Simulation summary

According to hybrid DFT (HSE06), an interstitial Zn atom (Zn_i) in orthorhombic antimony(III) selenide (space group Pnma, No. 62) has a Zn–Se nearest-neighbour bond length for charge +2 of 2.42 Å and a Zn–Se nearest-neighbour bond length for charge 0 of 2.45 Å.